Crystal; Case; Functional; Remark; Result
the reaction SiC* → C* + Si* on Al-terminated Al3Ta(110); -; r2SCAN+rVV10//rev-vdW-DF2; the same calculation in rev-vdW-DF2 missed its lab check; forward barrier Ea,fwd, referenced to the adsorbed reactant 1.37 eV
amorphous In-Ga-Zn oxide (In:Ga:Zn = 4:2:3); "Ga atom (bonded to 4 O; 3.02 Å from the defect) at an O vacancy (charge 0; the missing O was bonded to 3 In; nearest metals In at 1.6 Å, In at 2.0 Å, In at 2.2 Å, Ga at 3.0 Å and Zn at 3.2 Å)"; LAK on r2SCAN geometries; "such values missed their lab check; a learned potential made the glass"; ⁷¹Ga QCC (C_Q) 9.5 MHz
the gas-phase dissociative ionization e⁻ + RhH(CO)3 → Rh(CO)3 + H⁺ + 2 e⁻; -; CCSD(T)//ωB97X-D3(BJ); not checked against measurements; reaction threshold energy from thermochemistry at 0 K 16.68 eV
α-cristobalite SiO2(101) surface with 4.9 Si-CH3 groups per nm²; "F atom (in C4F6; bonded to C; F-C 1.31 Å; one of 3 alike) of reacted hexafluorobutadiene (turned into C5H3F6 (with CH3 from the slab, on Si)), adsorbed at an areal density of 0.61/nm²"; HSE06 ΔSCF on r2SCAN+rVV10 geometries; "not checked against measurements; other products may be lower"; F 1s core-electron binding energy shift (ΔCEBE) from F attached to C by a bond of 1.31 Å in gaseous C4F6 -1.47 eV
gas-phase dissociative ionization e⁻ + Te(iPr)F → TeF + iPr⁺ + 2 e⁻; -; ωB97M-V//ωB97X-D3(BJ); not checked against measurements; reaction threshold energy from thermochemistry at 0 K 9.37 eV
gaseous ZrCl4(CO); -; PBE0-D3(BJ); -; "shortest Zr-Cl distance, centre to ligand 2.324 Å; longest Zr-Cl bond length, centre to ligand 2.341 Å; interatomic distance between the central zirconium atom and the carbon atom of the ligand 2.576 Å; intrinsic atomic orbital (IAO) charge of the central Zr atom 1.21 e; net atomic charge of the central zirconium atom by Bader partitioning 2.39 e"
tetragonal (P42/nmc) HfO2 with B on 6.25% of the cation sites and compensating vacancies on 1.56% of the O sites; stress-free, one quasi-random Hf30B2O63 cell; r²SCAN; "not checked against measurements; the tetragonal cell is distorted, and is tetragonal only on average"; "smallest pseudocubic lattice constant 5.057 Å; median of the three pseudocubic lattice parameters 5.063 Å; largest of the three pseudocubic cell lengths 5.197 Å"
gaseous B2Cl4; name: diboron tetrachloride; PBE0-D3(BJ)//ωB97X-D3(BJ); not checked against measurements; "EA_v 0.43 eV; anion vertical detachment energy 2.37 eV"